DFT results

* Hf<sub>2</sub>C (P-3m1, trigonal): r2SCAN cell volume per atom 16.5 Å^3/atom
* Mg<sub>4</sub>As<sub>2</sub>N (I4/mmm, tetragonal): TM ΔE<sub>f</sub> -0.63 eV atom⁻¹
* TaV<sub>2</sub>Ni<sub>6</sub>Mg<sub>3</sub> (Cmmm, orthorhombic): PET-OMat-S (machine-learned potential) cell volume per atom 13.3 Å^3/atom
* WTiTa<sub>2</sub>O<sub>8</sub> (Cm, monoclinic), in the WTiV<sub>2</sub>O<sub>8</sub> lattice: PBEsol mean density of states in a window of roughly ±0.4 eV centred on E<sub>F</sub> 0.176 states/eV per atom
* Pd5ZnBi (P4/mmm), +2% biaxial strain in the (001) plane: LDA (remark: doubtful) mean density of states in a window of roughly ±0.2 eV centred on E<sub>F</sub> 0.603 states/eV per atom
* CoAg<sub>5</sub>Al (I4mm, tetragonal): PET-OMat-S (machine-learned potential) ΔE<sub>f</sub> 0.12 eV atom⁻¹
* In<sub>6</sub>IrTeSe (P-62c, hexagonal): r2SCAN mean density of states in a window of roughly ±0.4 eV centred on E<sub>F</sub> 0.398 states/eV per atom
* Ge<sub>3</sub>Si<sub>3</sub>N<sub>8</sub> (R3, rhombohedral), under uniaxial strain of -1.5% in the [0001] direction: r2SCAN m<sub>h</sub>* (harmonic average over directions) 1.372 m_0, E<sub>strain</sub> 3.332 meV per atom, uniaxial stress (tension positive) -6.810 GPa
* Zr4Pd5In (P4/mmm), +2% uniaxial strain along [110]: r2SCAN a 3.400 Å, c lattice constant 16.06 Å, density 9.049 g cm⁻³, mean nearest-neighbour (NN) spacing 2.848 Å, minimum first-shell distance around Zr 2.809 Å, longest Zr–neighbour distance in the first coordination sphere 3.400 Å
* Hf<sub>2</sub>NiSi<sub>2</sub> (C2/m, monoclinic), biaxially strained by +2.4% in the (001) plane: HSE06 theoretical energy gap 0.00 eV
* K2ScTlCl6 (R3), R3 order with 80% unlike pairs: r2SCAN ΔE<sub>f</sub> -2.12 eV atom⁻¹
* Sr2HfNiO6 (P4/mmm): PBEsol magnetic moment 0.00 μB/atom
* Hf<sub>3</sub>SSe<sub>2</sub>Te<sub>3</sub> (P3m1, trigonal), biaxially strained by -0.8% in the (0001) plane: OFR2 mean density of states in a window of roughly ±0.2 eV centred on E<sub>F</sub> 0.200 states/eV per atom
* FrKLaAgCl6 (F-43m): PET-MAD-S 1.6 (machine-learned potential) (remark: without LO-TO splitting) highest phonon wavenumber at q = 0 (without LO–TO splitting) 292 cm⁻¹
* Ta<sub>2</sub>Ir<sub>3</sub>Co<sub>3</sub> (Pm, monoclinic), in the Mo<sub>2</sub>Ir<sub>3</sub>Co<sub>3</sub> lattice: r2SCAN mean nearest-neighbour (NN) spacing 2.580 Å, Ta-site bond length averaged over the 12 nearest neighbours 2.668 Å
* PdCdIn<sub>4</sub> (P4/mmm, tetragonal): r2SCAN lowest q = 0 optical phonon frequency ν<sub>opt</sub> (minus sign if imaginary) 59.88 cm⁻¹
* CoPtPd<sub>2</sub>Si<sub>5</sub> (P3m1, trigonal): r2SCAN mean density of states in a window of roughly ±0.2 eV centred on E<sub>F</sub> 0.350 states/eV per atom
* NaLiTiTeO<sub>6</sub> (R3, rhombohedral): WC theoretical energy gap 2.89 eV
* LiLu2NbO6 (P21/c), -0.8% biaxial strain in the (010) plane: r2SCAN cell volume per atom 11.4 Å^3/atom
* CaPtAl<sub>2</sub> (Cmcm, orthorhombic): PET-OMat-S (machine-learned potential) Hill-averaged shear modulus G<sub>H</sub> 35.96 GPa, polycrystalline Young's modulus (Hill) 90.86 GPa, Poisson's ratio ν<sub>H</sub> in the Hill approximation 0.263, longitudinal acoustic velocity (polycrystalline average) 4.337 km/s, transverse sound velocity v<sub>t</sub> of the polycrystalline aggregate 2.458 km/s, Debye temperature (elastic) 299.0 K
* anticotunnite dilithium oxide: MACE-MPA-0 (machine-learned potential) ΔE<sub>f</sub> -1.83 eV atom⁻¹; vs measured: Li2O (fluorite type, Fm-3m): formation enthalpy -142.4 kcal/mol, or -2.058 eV/atom (298 K)
* HfAuMn (I4mm, tetragonal), in the HfPdMn lattice: PBEsol+DMFT maximum long-time d-shell magnetic moment in the paramagnetic phase 2.767 Bohr magnetons, max. d-shell μ<sub>inst</sub> 3.114 Bohr magnetons
* Ga<sub>6</sub>AlAs<sub>6</sub>Sb (R3m, rhombohedral), +3% (11-20) biaxial strain, out-of-plane dimension fixed: r2SCAN E<sub>strain</sub> 20.38 meV per atom, mean in-plane stress (negative in compression) 4.405 GPa
* Mg<sub>2</sub>Cd<sub>3</sub>S<sub>3</sub>Se<sub>2</sub> (Imm2, orthorhombic), under uniaxial strain of +0.5% in the [001] direction: r2SCAN conduction-band effective mass 0.19 m_0